Calculated properties

At the r2SCANh level, Al3B2As5 (Imm2) shows a calculated smallest direct gap of 1.445 eV.
According to r2SCAN, the hafnium tin oxide Hf3SnO8 (I-42m) has a lowest optical phonon frequency at Γ (imaginary shown as negative) of 42.20 cm⁻¹, an average high-frequency dielectric constant of 4.671, a direction-averaged n(0) of 2.161 and a signed birefringence (n_ε − n_ω) of -0.095.